compound; symmetry; theory; average Bader charge of Sr [e]; average Bader charge of Pd [e]; average Bader charge of Au [e]; average Bader charge of Al [e]
Al₄AuPdSr₂; Amm2, no. 38; r2SCAN; 1.34; -3.07; -3.27; 0.91